Crystal  Space group  Case  Method  Result
TiTaCo4Pt2  Pmm2, no. 25  neutral Co-on-Pt antisite defect (Co_Pt) (next to 6 Co, 2 Pt and 4 Ta), 32-atom cell  DFT (PBEsol)  DOS near EF (about ±0.4 eV) 0.851 states/eV per atom; spin polarisation near the Fermi level -41.41 %; total magnetization of the cell 10.65 μB; highest spin moment of any atom 1.106 μB
VWSi4  P4/mmm  -  r2SCAN+rVV10  DOS near EF (about ±0.4 eV) 0.289 states/eV per atom